First-principles data

HISS + transition-state theory with a kT/h prefactor run on regular Si-N bond adjacent to the Si3N4/Si(001) interface, 0.5 Å into the Si from interface 1, total charge 0, reaction: among the atoms of Si-N + HF, a step that breaks F-H and forms Si-F and N-H (remark: one path at one site in one model; a more direct path may be much lower; not checked against measurements) finished: log10 of the forward rate constant (s⁻¹) from the ZPE-corrected barrier at 125 °C = 5.9, log10 of the forward rate constant (s⁻¹) from the ZPE-corrected barrier at 400 °C = 9.0, log10(k_reverse [s⁻¹]) at 125 °C, incl. ZPE = 4.6, log10(k_reverse [s⁻¹]) at 400 °C, incl. ZPE = 8.2
HSE06 + transition-state theory with a kT/h prefactor run on oxygen vacancy near the interface of nitridation-treated SiO2 on the polar surfaces of 4H-SiC, 5.6 Å into the amorphous SiO2 from interface 1, the Si face, (0001), of 4H-SiC against nitrided SiO2, total charge 0, reaction: Si-Si + H2O → Si-OH + H-Si (remark: one path at one site in one model; may include a change elsewhere in the stack; not checked against measurements) finished: log10 of the forward rate constant (s⁻¹) from the ZPE-corrected barrier at 125 °C = -0.2, log10 of the forward rate constant (s⁻¹) from the ZPE-corrected barrier at 400 °C = 5.4, log10(k_reverse [s⁻¹]) at 125 °C, incl. ZPE = -30.3, log10(k_reverse [s⁻¹]) at 400 °C, incl. ZPE = -12.4
RPBE + transition-state theory with a kT/h prefactor run on model 3 of the SiO2/Si(001) interface, Si dangling bond (backed by three Si, a centre of the Pb family) near the interface, 0.9 Å into the Si from interface 1, total charge 0, reaction: Si-H + H2O → Si-OH + H2 (remark: one path at one site in one model; the reactants have a lower arrangement; not checked against measurements) finished: log10 of the forward rate constant (s⁻¹) from the ZPE-corrected barrier at 125 °C = 0.9, log10 of the forward rate constant (s⁻¹) from the ZPE-corrected barrier at 400 °C = 6.0
r2SCAN + transition-state theory with a kT/h prefactor run on regular Al-O bond near the interface of Al2O3 on Si(001), 1.8 Å into the amorphous Al2O3 from interface 1, the upper (001) face of Si against Al2O3, total charge 0, reaction: Al-O + H2 → Al-H + H-O (remark: one path at one site in one model; not checked against measurements) finished: log10 of the forward rate constant (s⁻¹) from the ZPE-corrected barrier at 125 °C = -5.8, log10 of the forward rate constant (s⁻¹) from the ZPE-corrected barrier at 400 °C = 2.1, log10(k_reverse [s⁻¹]) at 125 °C, incl. ZPE = 8.2, log10(k_reverse [s⁻¹]) at 400 °C, incl. ZPE = 10.4
HSE06 + transition-state theory with a kT/h prefactor run on Si dangling-bond defect of the Si_2O≡Si type near the interface of HfSiO4 on Si(001), 0.6 Å into the Si from interface 2, the lower (001) face of Si against HfSiO4, total charge 0, reaction: Si-H → H in one of that atom's back bonds (remark: one path at one site in one model; this method missed its lab check) finished: log10 of the forward rate constant (s⁻¹) from the ZPE-corrected barrier at 125 °C = -13.2, log10 of the forward rate constant (s⁻¹) from the ZPE-corrected barrier at 400 °C = -2.3
HSE06 + transition-state theory with a kT/h prefactor run on As dangling bond (back-bonded to two Ga) near the Al2O3/As-terminated GaAs(001) interface, 0.7 Å into the GaAs from interface 1, the upper As-terminated (001) face of GaAs against Al2O3, total charge 0, reaction: among the atoms of As• + NH3, a step that breaks As-As, Al-N and N-H and forms As-N, As-H and Al-N (remark: one path at one site in one model; a more direct path may be much lower; the dangling bond's spin starts on another atom; more than one step, with one saddle converged; not checked against measurements) finished: log10 of the forward rate constant (s⁻¹) from the ZPE-corrected barrier at 125 °C = -18.2, log10 of the forward rate constant (s⁻¹) from the ZPE-corrected barrier at 400 °C = -5.2, log10(k_reverse [s⁻¹]) at 125 °C, incl. ZPE = -10.4, log10(k_reverse [s⁻¹]) at 400 °C, incl. ZPE = -0.7
LC-ωPBE + transition-state theory with a kT/h prefactor run on threefold-coordinated Ge atom with one dangling bond and three Ge neighbours, near the interface between GeO2 and Ge(110), 0.8 Å into the Ge from interface 2, total charge 0, reaction: Ge• + H2 → Ge-H + H (remark: one path at one site in one model; the released atom ends up bonded, not free; not checked against measurements) finished: log10 of the forward rate constant (s⁻¹) from the ZPE-corrected barrier at 125 °C = 0.1, log10 of the forward rate constant (s⁻¹) from the ZPE-corrected barrier at 400 °C = 5.6, log10(k_reverse [s⁻¹]) at 125 °C, incl. ZPE = 3.1, log10(k_reverse [s⁻¹]) at 400 °C, incl. ZPE = 7.3
r2SCAN+rVV10 + transition-state theory with a kT/h prefactor run on a Si dangling bond (backed by three N) near the interface of Si3N4 on the polar faces of Al0.25Ga0.75N, 1.0 Å into the amorphous Si3N4 from interface 2, the N face, (000-1), of Al0.25Ga0.75N against Si3N4, total charge 0, reaction: Si-H + HCl → Si-Cl + H2 (remark: one path at one site in one model; not checked against measurements) finished: log10 of the forward rate constant (s⁻¹) from the ZPE-corrected barrier at 125 °C = 5.8, log10 of the forward rate constant (s⁻¹) from the ZPE-corrected barrier at 400 °C = 8.9, log10(k_reverse [s⁻¹]) at 125 °C, incl. ZPE = 4.8, log10(k_reverse [s⁻¹]) at 400 °C, incl. ZPE = 8.4
r2SCAN + transition-state theory with a kT/h prefactor run on N vacancy near the SiO2/Al0.25Ga0.75N interface, polar faces of Al0.25Ga0.75N, 0.7 Å into the Al0.25Ga0.75N from interface 2, the N face, (000-1), of Al0.25Ga0.75N against SiO2, total charge +2, reaction: H in the N vacancy → the vacancy + H on a nearby anion (remark: one path at one site in one model; may include a change elsewhere in the stack; not checked against measurements) finished: log10 of the forward rate constant (s⁻¹) from the ZPE-corrected barrier at 125 °C = -6.9, log10 of the forward rate constant (s⁻¹) from the ZPE-corrected barrier at 400 °C = 1.4
HSE06 + transition-state theory with a kT/h prefactor run on an O vacancy near the interface of HfO2 on Si(001), 1.0 Å into the amorphous HfO2 from interface 2, the lower (001) face of Si against HfO2, total charge +1, reaction: H in the O vacancy → the vacancy + H on a nearby anion (remark: one path at one site in one model; not checked against measurements) finished: log10 of the forward rate constant (s⁻¹) from the ZPE-corrected barrier at 125 °C = -5.5, log10 of the forward rate constant (s⁻¹) from the ZPE-corrected barrier at 400 °C = 2.2, log10(k_reverse [s⁻¹]) at 125 °C, incl. ZPE = 5.4, log10(k_reverse [s⁻¹]) at 400 °C, incl. ZPE = 8.7
r2SCAN + transition-state theory with a kT/h prefactor run on a regular Si-O bond near the interface of Al2O3 on 4H-SiC(0001), 0.0 Å into the amorphous Al2O3 from interface 1, the Si face, (0001), of 4H-SiC against Al2O3, total charge 0, reaction: Si-O + H2 → Si-H + H-O (remark: one path at one site in one model; not checked against measurements) finished: log10 of the forward rate constant (s⁻¹) from the ZPE-corrected barrier at 125 °C = -17.8, log10 of the forward rate constant (s⁻¹) from the ZPE-corrected barrier at 400 °C = -5.0, log10(k_reverse [s⁻¹]) at 125 °C, incl. ZPE = -0.6, log10(k_reverse [s⁻¹]) at 400 °C, incl. ZPE = 5.1
RPBE + transition-state theory with a kT/h prefactor run on V_O near the a-La2O3/a-SiO2 interface, 5.9 Å into the amorphous SiO2 from interface 1, total charge 0, reaction: Si-Si + H2O → Si-OH + H-Si (remark: one path at one site in one model; not checked against measurements) finished: log10 of the forward rate constant (s⁻¹) from the ZPE-corrected barrier at 125 °C = -0.7, log10 of the forward rate constant (s⁻¹) from the ZPE-corrected barrier at 400 °C = 5.1, log10(k_reverse [s⁻¹]) at 125 °C, incl. ZPE = -13.3, log10(k_reverse [s⁻¹]) at 400 °C, incl. ZPE = -2.4
r2SCAN + transition-state theory with a kT/h prefactor run on a Si dangling bond (backed by three Si) near the interface of SiO2 on Si0.75Ge0.25(001) strained to Si, 0.8 Å into the Si0.75Ge0.25 from interface 2, total charge 0, reaction: Si-H + NH3 → Si-NH2 + H2 (remark: one path at one site in one model; not checked against measurements) finished: log10 of the forward rate constant (s⁻¹) from the ZPE-corrected barrier at 125 °C = 2.0, log10 of the forward rate constant (s⁻¹) from the ZPE-corrected barrier at 400 °C = 6.7, log10(k_reverse [s⁻¹]) at 125 °C, incl. ZPE = 1.3, log10(k_reverse [s⁻¹]) at 400 °C, incl. ZPE = 6.3